First-principles data

compound  symmetry  case  theory  remark  result
ScInGa2O6  R3  -  PBEsol  doubtful  m_h* (harmonic average over directions) 1.918 m0
LaOBiS2  -  atomically thin sheet  HSE06@PBE  -  electron affinity 4.2 eV